Simulation summary

Formula, Space group, System, Theory, Remark, Result
amorphous indium gallium zinc oxide with an atomic ratio of In:Ga:Zn = 5:1:6, -, "Zn atom (bonded to 5 O; 3.03 Å from the defect) at an O vacancy with one H 3.7 Å away (charge -1; as H on metal; the missing O was bonded to 2 In and 2 Zn; the metals nearest to the vacant site are Zn at 1.8 Å, In at 2.0 Å, Zn at 2.3 Å, In at 2.7 Å and In at 3.4 Å)", LAK on r2SCAN geometries, "such values missed their lab check; a learned potential made the glass; it may ionize in a larger cell; metals trap two of the electrons, and in HSE06 such forms are almost never as stable as charge +1", zinc-67 quadrupolar coupling C_Q 18.6 MHz
MgZn7Se8, F-43m, "P_{Se}, an ordered alloy, on the 16e site with 3 Zn + 1 Mg neighbours at a mean 2.47 Å", r2SCAN with HSE06 band edges + a polaron self-interaction correction, may be too deep; the host's gap may be too narrow; this method missed its lab check, (0/−1) thermodynamic transition level above the valence band edge 0.86 eV; (0/−1) thermodynamic transition level below the conduction band edge 1.64 eV
H2O2-induced Si–C bond oxidation in aqueous medium for a cluster mimicking low-k SiOC:H (Si(OH)F2-CH3), -, "3 further explicit waters, etchant at 1 mol/L, multistep oxidation", PBE0-D3(BJ)/SMD//B3LYP-D4, this method missed its lab check; the change with temperature is unreliable, log10(k_Eyring/s⁻¹) per bond at 80 °C with 1 mol/L etchant -7.7
NbSi2, P6222, "Re diffusion by exchange with a vacancy, on Nb's site, paired with a vacancy of Nb", RPBE on r2SCAN geometries, the same calculation in r2SCAN missed its lab check, activation energy of diffusion at a fixed vacancy concentration 4.67 eV
aqueous Ge-O scission with H3PO4 as the etching species (Ge(OH)3-OGe(OH)3 cluster for GeO2), -, "1 further explicit water, etchant at 1 mol/L, associative path", ωB97M-V/SMD//B3LYP-D4, this method missed its lab check, "ΔE(IM3, adduct) relative to separated reactants -46.8 kJ mol⁻¹; ΔEel(separated reactants → TS4, Ge–O scission) -45.6 kJ mol⁻¹; relative electronic energy of the product complex (separated reactants set to zero) -67.4 kJ mol⁻¹"
bixbyite Sc2O3, -, "K_{i} diffusion, path: the lowest for long-range travel, charge +1", GGA-PBEsol, a rival form or path lies close; not checked against measurements, "activation volume for migration (positive when the barrier increases with pressure) 5.4 Å3; minimum ∂Em/∂ε_biax over orientations, (001) plane, tensile strain positive -167 meV/%; biaxial strain sensitivity of the activation energy for migration, (001) plane, tension positive, signed maximum over orientations 15 meV/%; (∂Em/∂ε)_min over orientations, uniaxial stress along [110], tension positive -89 meV/%; (∂Em/∂ε)_max over orientations, uniaxial stress along [110], tension positive 34 meV/%"
Ta on W's site in free-standing monolayer WS2 (2H) under 2% biaxial compression, -, -, r2SCAN+rVV10 with spin–orbit coupling, depends on the cell's size; a carrier spreads over the cell; such values missed their lab check, (0/−1) thermodynamic transition level above the valence band edge 0.47 eV; (0/−1) thermodynamic transition level below the conduction band edge 1.29 eV; vacuum-referenced (0/-1) charge transition level -5.19 eV
single interstitial Ir atom in a-GeS2, -, "charge +1, mean over cells' lowest sites", r²SCAN, this method missed its lab check; a learned potential made the glass; the guest binds to a flaw of the glass in some cells, separation of the iridium atom from its closest neighbor 2.34 Å
C, Fd-3m, "Mg_{C}, net spin 2 μB at charge 0 and 1 μB at charge -1", r²SCAN, such values missed their lab check, "ΔE_rel at q = 0, initial geometry q = -1 0.04 eV; dimensionless Huang–Rhys coupling constant S for the defect relaxing in charge state 0 from its charge -1 geometry 0.48; effective phonon energy ħΩ in charge state 0, along the 0/-1 configuration coordinate 77 meV; ΔE_rel at q = -1, initial geometry q = 0 0.07 eV; dimensionless Huang–Rhys coupling constant S for the defect relaxing in charge state -1 from its charge 0 geometry 0.86; effective phonon energy ħΩ in charge state -1, along the 0/-1 configuration coordinate 82 meV"
gas-phase dissociative electron attachment e⁻ + BCl2(dmp) → BCl2⁻ + dmp, -, dmp: 3-dimethylaminopropyl, CCSD(T)//ωB97X-D3(BJ), not checked against measurements, 0 K thermochemical limit for the reaction 4.06 eV
"H2(ads) → 2 H(ads) on Si-terminated NiSi2(111), Ni precoverage 13.0 nm⁻²", -, 1.15 nm² cell, harmonic transition-state theory on RPBE//rev-vdW-DF2, -, "log₁₀ of the forward rate constant kf (s⁻¹) at 200 °C 7.9; log₁₀ of the forward rate constant kf (s⁻¹) at 300 °C 8.7; log₁₀ of the forward rate constant kf (s⁻¹) at 400 °C 9.3; log₁₀(k_−1/s⁻¹), reverse step, per site with θ = 1 for each reacting adsorbate, T = 300 °C 12.1; log10 of the reactive sticking coefficient at 300 °C -3.1"
SnS-type SnSiSSe monolayer with Si and Se on top and Sn and S on the bottom, -, "lowest form kept from a search in a 2×2 cell, on the polar form's lattice, space group P1", r2SCAN+rVV10, "not checked against measurements; only roughly relaxed, and may have returned to the polar or another known form", absolute potential difference between the vacua on its two sides 0.60 V; out-of-plane distance Δz between the two surface atomic planes 3.43 Å
In-Ga-O in the amorphous phase (In:Ga at. ratio 1:2), -, "Ga atom (bonded to 4 O; 3.52 Å from the defect) at an O vacancy holding two H (charge +2; as one H on metal and a hydroxyl; the missing O was bonded to 2 Ga; nearest metals Ga at 1.8 Å, Ga at 2.0 Å, Ga at 2.7 Å, In at 3.3 Å and In at 3.5 Å)", r²SCAN, "not checked against measurements; a learned potential made the glass; without the cell's charged background, about 0.2 eV higher per unit of positive charge; with the core hole its sign may differ", "initial-state chemical shift of the Ga 1s binding energy from its mean in the defect-free film 0.46 eV; Ga 1s binding energy shift in the initial-state approximation, relative to the same atom without the defect 0.11 eV"
pristine tungsten (110) substrate, -, "Cl atom (bonded to Zr, and to 3 W of the surface) of intact adsorbed ZrCl4, coverage 0.88 per nm²", RPBE ΔSCF on r2SCAN+rVV10 geometries, "not checked against measurements; partly dissociated, with a bond stretched by over 18%", ΔBE(Cl 2p3/2) vs. Cl bonded to Zr in ZrCl4(g) (adsorbate-free surface work function Φ added) -1.53 eV
bare Au(111), -, "ordered monolayer of the carboxylic acid C12H22O2 (R-COOH → RCOO* + ½ H2, R = undec-10-enyl)", rev-vdW-DF2, "not checked against measurements; without the herringbone reconstruction; a small difference, which magnifies errors", "incremental reaction energy per added molecule (3.92 → 4.58 nm⁻², negative if exothermic) -0.5 eV; incremental reaction energy per added molecule (4.58 → 5.49 nm⁻², negative if exothermic) -1.0 eV"
alpha-quartz SiO2, -, "Sn_{Si}-P_{Si} complex, net spin 1 μB at charge 0 and 0 μB at charge -1, in a metastable form at charge -1", HSE, -, (0/−1) thermodynamic transition level above the valence band edge 5.28 eV; (0/−1) thermodynamic transition level below the conduction band edge 2.55 eV